DFT results

At the GGA-PBEsol level, the thortveitite-type Sc₂Si₂O₇(1 1 0) surface (10.1 Å film) shows an electron affinity χ of 3.03 eV. According to GGA-PBE, the cuprite Cu₂O(1 1 1) surface (10.0 Å film) has an electron affinity χ of 4.33 eV. Experiment gives Cu2O (cuprite, Pn-3m) an electron affinity of 3.3 eV (approximate). At the GGA-PBEsol level, the Li₂PdO₂(0 1 0) surface [Immm, orthorhombic] (7.6 Å film) shows an electron affinity χ of 3.33 eV. At the GGA-PBEsol level, the HfGeO₄(0 0 1) surface [P2/c, monoclinic] (7.4 Å film) shows an electron affinity χ of 3.16 eV. According to HSE06@PBE, an ultrathin sheet of Pb₂Ge₂SSe₂Te (remark: doubtful) has an electron affinity χ of 3.07 eV. According to DFT-LDA, a sheet of Ge4SSe3 [Pmc21] (1 layer) has an electron affinity χ of 3.55 eV. According to PBE+D3(BJ), a sheet of Janus SnSSe [P3m1] (5 layers) (remark: doubtful) has an electron affinity χ of 5.02 eV. At the GGA-PBEsol level, the (001) surface of ZrGeO4 [I41/a] (10.5 Å film) shows an electron affinity χ of 3.66 eV.